Computed values

We ran DFT (r2SCAN) on Na2Cd2TeO6 (space group C2/m) and found that its mean net atomic charge of Na from Bader analysis is 0.89 e, its mean net atomic charge of Cd from Bader analysis is 1.28 e, its mean net atomic charge of Te from Bader analysis is 3.33 e and its mean net atomic charge of O from Bader analysis is -1.28 e.
We ran DFT (r2SCAN) on Ca6Au2N (space group P21/c) and found that its mean net atomic charge of Ca from Bader analysis is 1.27 e, its mean net atomic charge of Au from Bader analysis is -2.77 e and its mean net atomic charge of N from Bader analysis is -2.09 e.
We ran DFT (r2SCAN) on Ba3Lu2O5Se (space group P4/mmm) and found that its mean net atomic charge of Ba from Bader analysis is 1.50 e, its mean net atomic charge of Lu from Bader analysis is 2.11 e, its mean net atomic charge of O from Bader analysis is -1.45 e and its mean net atomic charge of Se from Bader analysis is -1.45 e.
We ran DFT (r2SCAN) on Ca2Pd4Ga5 (space group Fmmm) and found that its mean net atomic charge of Ca from Bader analysis is 1.42 e, its mean net atomic charge of Pd from Bader analysis is -0.83 e and its mean net atomic charge of Ga from Bader analysis is 0.10 e.
We ran DFT (r2SCAN) on tetragonal La4Ge2Bi (space group No. 122) and found that its mean net atomic charge of La from Bader analysis is 1.36 e, its mean net atomic charge of Ge from Bader analysis is -1.90 e and its mean net atomic charge of Bi from Bader analysis is -1.62 e.
We ran DFT (r2SCAN) on orthorhombic Y2Co (space group No. 62) and found that its mean net atomic charge of Y from Bader analysis is 1.19 e and its mean net atomic charge of Co from Bader analysis is -2.39 e.
We ran r2SCAN+rVV10 on Cs2Hg3I8·H2O (space group Cm) and found that its mean net atomic charge of Cs from Bader analysis is 0.85 e, its mean net atomic charge of Hg from Bader analysis is 0.41 e, its mean net atomic charge of O from Bader analysis is -1.22 e, its mean net atomic charge of H from Bader analysis is 0.58 e and its mean net atomic charge of I from Bader analysis is -0.36 e.
When orthorhombic Cs2LiNbTe4 (space group No. 70) is calculated with r2SCAN+rVV10, the mean net atomic charge of Cs from Bader analysis is 0.80 e, the mean net atomic charge of Li from Bader analysis is 0.87 e, the mean net atomic charge of Nb from Bader analysis is 1.34 e and the mean net atomic charge of Te from Bader analysis is -0.95 e.
When orthorhombic MgCuGa2 (space group No. 63) is calculated with DFT (r2SCAN), the mean net atomic charge of Mg from Bader analysis is 1.60 e, the mean net atomic charge of Cu from Bader analysis is -0.86 e and the mean net atomic charge of Ga from Bader analysis is -0.37 e.
When monoclinic Zr2(PO4)2(SO4) (space group No. 7) is calculated with DFT (r2SCAN), the mean net atomic charge of Zr from Bader analysis is 2.83 e, the mean net atomic charge of P from Bader analysis is 3.92 e, the mean net atomic charge of S from Bader analysis is 4.18 e and the mean net atomic charge of O from Bader analysis is -1.47 e.
When cubic Mn2Co6C (space group No. 225) is calculated with DFT (r2SCAN), the mean net atomic charge of Mn from Bader analysis is 0.62 e, the mean net atomic charge of Co from Bader analysis is -0.03 e and the mean net atomic charge of C from Bader analysis is -1.06 e.
When orthorhombic RbCdPuTe3 (space group No. 63) is calculated with r2SCAN+rVV10, the mean net atomic charge of Rb from Bader analysis is 0.81 e, the mean net atomic charge of Cd from Bader analysis is 0.46 e, the mean net atomic charge of Pu from Bader analysis is 1.60 e and the mean net atomic charge of Te from Bader analysis is -0.95 e.